At the r²SCAN level, Ca1 Cl2 F8 (P4/mcc, No. 124) shows a net magnetic moment of 0.00 μB/atom.
According to r²SCAN, O6 Ti2 Zr1 (Imma, No. 74) has a net magnetic moment of 0.00 μB/atom.
According to r²SCAN+rVV10, Br2 Hg1 (I-42d, No. 122) has a net magnetic moment of 0.00 μB/atom.
At the GGA-PBE level, Na1 Pb2 Sn1 (P4/mmm, No. 123) shows a net magnetic moment of 0.00 μB/atom.
At the r²SCAN+rVV10 level, Tl2ZnSe2 (P-4m2) shows a net magnetic moment of 0.00 μB/atom.
At the r²SCAN level, Bi2CdSnO6 (R3) shows a net magnetic moment of 0.00 μB/atom.
At the r²SCAN+U level, Ca1 F6 Ni1 (R-3, No. 148) shows a net magnetic moment of 0.00 μB/atom.
According to r²SCAN+rVV10, Ga2 Ge1 I2 (P3m1, No. 156) has a net magnetic moment of 0.00 μB/atom.
At the r²SCAN level, O4 Si1 Zr1 (I41/amd, No. 141) shows a net magnetic moment of 0.00 μB/atom.
At the r²SCAN level, Ag3 Nb4 O12 Rb1 (C2/m, No. 12) shows a net magnetic moment of 0.00 μB/atom.
At the r²SCAN level, Ce2OsPt (Amm2) (remark: the magnetic order is undecided) shows a net magnetic moment of 0.00 μB/atom.
According to r²SCAN+rVV10, stannite Cu2HgGeS4 has a net magnetic moment of 0.00 μB/atom.
According to r²SCAN+rVV10, AuAlSi (F-43m) has a net magnetic moment of 0.00 μB/atom.
At the r²SCAN level, RbBa3As2H (Imm2) shows a net magnetic moment of 0.00 μB/atom.
At the r²SCAN+D4 level, As2 S1 Te2 (R-3m, No. 166) shows a net magnetic moment of 0.00 μB/atom.
According to r²SCAN+rVV10, Cl4 Rb3 Tl1 (Im-3m, No. 229) has a net magnetic moment of 0.00 μB/atom.
At the r²SCAN level, B10 C2 K1 Na1 (P4/nmm, No. 129) shows a net magnetic moment of 0.00 μB/atom.
According to r²SCAN, Be1 C4 Sc3 (Immm, No. 71) has a net magnetic moment of 0.00 μB/atom.
At the r²SCAN+rVV10 level, La2 Te1 Tl2 (P63/mmc, No. 194) shows a net magnetic moment of 0.00 μB/atom.
At the HSE level, Cd1 Mg1 O6 Sn2 (Amm2, No. 38) shows a net magnetic moment of 0.00 μB/atom.
At the r²SCAN+rVV10 level, Cl4 Hg2 Sn1 (I4/m, No. 87) shows a net magnetic moment of 0.00 μB/atom.
At the r²SCAN level, Ca1 H1 In1 La2 (P4/mmm, No. 123) shows a net magnetic moment of 0.17 μB/atom.
According to r²SCAN, Ca2LaPd2 (R-3) has a net magnetic moment of 0.00 μB/atom.
According to r²SCAN+rVV10, Ba3 Bi2 Na3 Sb1 (P-62m, No. 189) has a net magnetic moment of 0.00 μB/atom.
At the r²SCAN+rVV10 level, Rb2ZrTe3 (Cmc21) shows a net magnetic moment of 0.00 μB/atom.
According to r²SCAN, La1 Ni3 Rh2 (Cmmm, No. 65) (remark: the magnetic order is undecided) has a net magnetic moment of 0.00 μB/atom.
According to r²SCAN, Ti2SiC MAX phase has a net magnetic moment of 0.00 μB/atom.
According to r²SCAN, B2 FeCo has a net magnetic moment of 2.41 μB/atom. As measured, FeCo (Pm-3m) has a saturation moment per atom of 2.5 μB (ordered CsCl type, 298 K, atomically ordered, approximate value).
According to r²SCAN+rVV10, K3Ni2P2 (C2/m) has a net magnetic moment of 0.00 μB/atom.
According to r²SCAN, La1 P2 Rh2 (P4/nmm, No. 129) has a net magnetic moment of 0.00 μB/atom.
According to r²SCAN, Ba1 Ca1 Si1 (Pnma, No. 62) has a net magnetic moment of 0.00 μB/atom.
According to r²SCAN, Mg2 Pd1 Pt4 Zn3 (Pmm2, No. 25) has a net magnetic moment of 0.00 μB/atom.